Computed values

CuPt-ordered In₂AsSb (-1.5% isotropic strain within the (101̄0) plane) was studied in PBEsol, where its strain-induced change in total energy equals 3.894 meV atom⁻¹ and its average in-plane stress (tensile positive) equals -1.341 GPa.

Zn₃MgO₄ (#156) (-1% isotropic strain within the (0001) plane) was studied in PET-OMAD-S (machine-learned potential), where its strain-induced change in total energy equals 1.637 meV atom⁻¹ and its average in-plane stress (tensile positive) equals -2.212 GPa.